compound	space group	method	calculated band gap [eV]
intermetallic TiNb3Co8Al4	Pm-3m, No. 221	SCAN+rVV10	0.00